reaction Ru(acac)3* → Ru(acac)2* + acac* on Al/Ru-terminated RuAl(110), acac: acetylacetonate | optB88-vdW//rev-vdW-DF2 (remark: the same calculation in rev-vdW-DF2 missed its lab check) | activation barrier from the adsorbed reactant 0.50 eV | energy of the transition state relative to the gas-phase reactant -3.51 eV